{"formula": "cubic ordered Mg0.25Zn0.75Se", "sg": "No. 215", "case": "Hf_Mg defect, an ordered alloy", "xc": "hybrid DFT (HSE06)", "emission bandwidth at 300 K for hole capture by a center of charge +1 [eV]": 0.32}